First-principles data

polar orthorhombic (Pca21) Hf0.5Zr0.5O2 with Cd on 6.25% of the cation sites and compensating vacancies on 3.12% of the O sites, stress-free, one quasi-random Hf15Zr15Cd2O62 cell, lowest unconstrained path found for polarization reversal in 32 formula units / r²SCAN+rVV10 / volume per cation site (at the transition state) 33.50 Å³ / calculated band gap (at the transition state) 3.62 eV
hydrogen interstitial in low-density a-InGaZnO4 with a density of 4.75 g cm⁻³, O-site average, local bonding environment 1 In/1 Ga/1 Zn / r²SCAN (remark: a learned potential made the glass; not checked against measurements) / energy relative to the average O site (charge +1) -0.03 eV
α-quartz SiO2 (P3221), Tc on Si's site, charge +2, spin 1/2, about C2 symmetry, nucleus: Tc with 4 O at 1.74 to 1.75 Å, part of the defect and with the most spin / DD-PBE0 on HSE06 geometries (remark: transition-metal guests' couplings missed their lab check; the orbital term is left out, and may be large) / axial ⁹⁹Tc hyperfine coupling b (A∥ = a + 2b) 113 MHz
aqueous conversion of [ZnCl(OH)(H2O)2] (distorted tetrahedral, singlet) to [ZnCl(OH)(H2O)3] (trigonal bipyramidal, singlet), balancing H2O in the liquid state / LC-ωPBE-D3(BJ)/SMD//B3LYP-D4 with no outer waters (remark: not checked against measurements) / standard Gibbs energy change at 25 °C 17.7 kJ/mol
amorphous 5:1:3 indium-gallium-zinc oxide, Zn atom (bonded to 4 O; 3.92 Å from the defect) at interstitial H (charge -1; as a hydroxyl; nearest metals Zn at 2.4 Å, In at 2.5 Å, In at 2.6 Å, In at 2.9 Å and In at 3.1 Å) / r²SCAN (remark: such values missed their lab check; a learned potential made the glass; it may ionize in a larger cell; metals trap two of the electrons, and in HSE06 such forms are almost never as stable as charge +1; includes a lasting rearrangement of the glass) / quadrupole coupling C_Q of ⁶⁷Zn 24.2 MHz / field-gradient asymmetry η 0.41
one Mo adatom on defective free-standing monolayer 1T-PtSe2 (one Pt vacancy), at the preferred binding site / r²SCAN+rVV10 (remark: a much deeper state that heals the lattice may be missing; a lower state that displaces an atom of the sheet isn't counted) / height above the sheet's mid-plane 0.22 Å / Bader charge of Mo 1.20 e / Hirshfeld moment of Mo 1.66 μB / net spin moment 2 μB / shortest Mo-Se distance 2.46 Å
MeCHO adsorbed on TiN(111), with a full layer of O in the places of the next N, coverage 1.08 × 10¹⁴ cm⁻², molecular state / r²SCAN+rVV10 (remark: not checked against measurements; an idealized termination; a bond of the surface opens) / adsorption energy (negative if bound) -0.64 eV
polar orthorhombic HfO2 (Pca2_1), C_Hf / HSE (remark: the host's gap may be too narrow) / transition level above valence band (0/-2) 4.30 eV / transition level below conduction band (0/-2) 1.77 eV